First-principles data

formula; system; functional; WBI of the Al–N bond to the leaving group; IAO net charge q(Al) of the central atom [e]; IAO charge on the leaving N [e]
third transition state in the aqueous cleavage of the Al-N bond of Al(OH)2(H2O)-NHAl(OH)2(H2O) (a cluster model of AlN) by oxalic acid; "3 further explicit waters, etchant at 1 mol/L, a path on which the metal first binds the new group; at this point: Al-N breaks"; ωB97M-V/SMD//B3LYP-D4; 0.07; 1.51; -1.09